DFT results

Within LDA on r2SCAN+rVV10 geometries, a free-standing (-101) film of 8 cation layers cut from monoclinic (P21/c) HfO2 (with 3 × (O replaced by NH) on each face per 35 Å² cell) (remark: not checked against measurements; sensitive to the arrangement of H) is found to have a size of the vacuum-level shift from one face to the other of 0.01 eV.

Within PBEsol on r2SCAN+rVV10 geometries, an unsupported (-101) nanosheet comprising 8 cationic layers of m-Hf₀.₅Zr₀.₅O₂ (P21/c) (Hf planes alternating with Zr planes, H₂O coverage: 3 per 35 Å² cell on each face) (remark: not checked against measurements; sensitive to the arrangement of H) is found to have a size of the vacuum-level shift from one face to the other of 0.00 eV.

an unsupported (001) nanosheet comprising 6 cationic layers of m-ZrO₂ (P21/c) (NH₃ coverage of 1 per 27 Å² on each side) was studied in PBEsol on r2SCAN+rVV10 geometries (remark: not checked against measurements; sensitive to the arrangement of H), where its size of the vacuum-level shift from one face to the other equals 0.00 eV.

a free-standing (0001) film of 6 cation layers cut from α (corundum, R-3c) Ga2O3 (indexed on a 5.0 × 5.0 × 13.4 Å cell, with 1 HF taken up on each face per 22 Å² cell) was studied in LDA on r2SCAN+rVV10 geometries (remark: not checked against measurements; sensitive to the arrangement of H), where its size of the vacuum-level shift from one face to the other equals 0.00 eV.

Within LDA on r2SCAN+rVV10 geometries, an unsupported w-AlN(11-20) film (P6_3mc, 10 cation layers) (H₂O coverage of 1 per 27 Å² on each side) (remark: not checked against measurements; sensitive to the arrangement of H) is found to have a size of the vacuum-level shift from one face to the other of 0.00 eV.

Within PBEsol on r2SCAN+rVV10 geometries, a free-standing rock-salt (Fm-3m) MgO(100) slab with 8 cation layers (double-sided adsorption, 5 H₂O per side per (2×2) cell of 35 Å²) (remark: not checked against measurements; some molecules are loosely bound and turn easily; sensitive to the arrangement of H) is found to have a size of the vacuum-level shift from one face to the other of 0.00 eV.

a freestanding anatase (I41/amd) TiO₂ (001) slab with 6 cation layers (double-sided adsorption, 8 H₂O per side per (2×2) cell of 57 Å²) was studied in LDA on r2SCAN+rVV10 geometries (remark: not checked against measurements; some molecules are loosely bound and turn easily; sensitive to the arrangement of H), where its size of the vacuum-level shift from one face to the other equals 0.00 eV.

Within HSE06 on r2SCAN+rVV10 geometries, a free-standing (100) film of 6 cation layers cut from cubic (fluorite, Fm-3m) CeO2 (with 2 H2O taken up on each face per 29 Å² cell) (remark: not checked against measurements; sensitive to the arrangement of H) is found to have a size of the vacuum-level shift from one face to the other of 0.00 eV and an ionisation potential shift relative to the clean slab (measured from the bulk valence band maximum, averaged over the two faces) of -1.30 eV.

Within LDA on r2SCAN+rVV10 geometries, a free-standing (10-10) film of 12 cation layers cut from α (corundum, R-3c) Al2O3 (indexed on a 4.8 × 4.8 × 13.0 Å cell, with 3 HCl taken up on each face per 62 Å² cell) (remark: not checked against measurements; sensitive to the arrangement of H) is found to have a size of the vacuum-level shift from one face to the other of 0.00 eV.

Within LDA on r2SCAN+rVV10 geometries, a free-standing (0001) film of 4 cation layers cut from hexagonal (P-3m1) La2O3 (orientation referred to a 3.9 Å × 3.9 Å × 6.1 Å cell, 2×2 periodic cell, after adsorption of 5 H₂O per 53 Å² on each face) (remark: not checked against measurements; the film left that phase as it relaxed, and what it became depends on the search; the phase may yet survive in DFT; sensitive to the arrangement of H) is found to have a size of the vacuum-level shift from one face to the other of 0.01 eV.